First-principles data

Task: estimate the PBE0-D3(BJ)/SMD//B3LYP-D4 result for Si–O bond scission in Si(OSiH3)2Cl-OSiH3, a molecular model of SiO2, via acidic hydrolysis with H3O⁺ in water (3 additional explicit H₂O, etchant at 1 mol L⁻¹, associative reaction path) (remark: this method missed its lab check; probably too high, as the hydronium must stay beside the bond).
Answer: reactant-complex free energy at 25 °C, referenced to the free reactants 41.0 kJ mol⁻¹, ΔG of TS1 for Si-O bond formation at 25 °C with respect to the separate reactants 81.8 kJ mol⁻¹, free energy ΔG of the reaction intermediate referenced to infinitely separated reactants (adduct, 25 °C) 75.7 kJ mol⁻¹, G(TS2) − ΣG(isolated reactants) for Si–O bond breaking with 2 H transfers at 25 °C 118.5 kJ mol⁻¹ and free energy of the product complex with respect to the isolated reactants at 25 °C 54.3 kJ mol⁻¹

Task: estimate the r²SCAN result for the Al vacancy on Al-terminated L12 Al3Sc(210) (ideal cut, lowest-energy termination) (remark: this method missed its lab check on pure metals' adatoms; its lowest form is 2 × Al vacancy plus Al adatom; a lower form of the defect may exist; uses lower magnetic states in which it wasn't relaxed; this ideal face wouldn't be stable in equilibrium).
Answer: migration barrier along [001] 0.57 eV and transition-state energy relative to the unreconstructed defect for migration along [001] 0.56 eV

Q: What does rev-vdW-DF2 give for the HfSi(210) surface reaction SiH2Cl2* → SiHCl2* + H* (Si-terminated slab, cell edges b < c < a) (remark: this method missed its lab check; it probably has a faster way to split)?
A: The activation barrier relative to the adsorbed reactant is 0.20 eV and the E_TS − E(gas-phase reactant) is -1.54 eV.

Task: estimate the r2SCAN+rVV10 result for a free-standing (100) film of 8 cation layers cut from body-centred tetragonal (P42/mnm) GaN (hkl relative to a 5.5 Å × 5.5 Å × 3.2 Å cell, unpassivated) (remark: not checked against measurements).
Answer: mean nearest-neighbor cation–anion distance in cation layer 1 from the surface (two-face average) 1.896 Å, mean nearest-neighbor cation–anion distance in cation layer 2 from the surface (two-face average) 1.941 Å, mean nearest-neighbor cation–anion distance in cation layer 3 from the surface (two-face average) 1.945 Å and mean nearest-neighbor cation–anion distance in cation layer 4 from the surface (two-face average) 1.945 Å

Task: estimate the r2SCAN+rVV10 result for aluminum atom replacing sulfur in a free-standing 1T-SnS2 monolayer (remark: the same atoms are lower as another defect; not checked against measurements).
Answer: formation energy when neutral (from fcc Al and α-S) 3.43 eV

Task: estimate the rev-vdW-DF2//r2SCAN+rVV10 result for the reaction [C2H5O]* + MoOCl4 → Cl* + [C2H5O]MoOCl3 at a full inhibitor layer of ethanol (bound by EtOH → C2H5O* + ½ H2; 6.7 per nm²) on TiN (100), bare (in-plane cell area 1.78 nm²) (remark: not checked against measurements; from a constrained structure, not a true saddle; the adsorbed precursor is ionized, so this holds only at about one per cell).
Answer: activation energy from the adsorbed state 2.28 eV

Q: What does HSE06 on r2SCAN geometries give for hexagonal SiC (4H, P6₃mc) with 3.0×10²¹ Sn atoms/cm³ occupying 6.25% of the C positions (neutral dopants periodically arranged on hexagonal sites (4 Si neighbors, symmetry 3m), undoped lattice constants from r2SCAN, SOC omitted) (remark: not checked against measurements; another form is close in energy, and other methods may prefer it; the doped cell is a semimetal)?
A: The calculated mean energy of the second-lowest Sn p level in the gap (above the valence band edge) is 2.98 eV, the calculated bottom of the second-lowest Sn p level in the gap (above the valence band edge) is 2.96 eV, the calculated top of the second-lowest Sn p level in the gap (above the valence band edge) is 3.01 eV, the filling of the second-lowest Sn p level in the gap is 0.0 % and the share on Sn of the second-lowest Sn p level in the gap is 41 %.

Task: estimate the ωB97M-V//PBE0-D3(BJ) result for the gas-phase reaction MoCl5 → MoCl4 + Cl.
Answer: reaction enthalpy for bond cleavage at 298 K 165.0 kJ mol⁻¹, Δ_rG (298 K, 1 bar) 124 kJ mol⁻¹, Δ_rG (500 K, 1 bar) 97 kJ mol⁻¹ and Δ_rG (700 K, 1 bar) 71 kJ mol⁻¹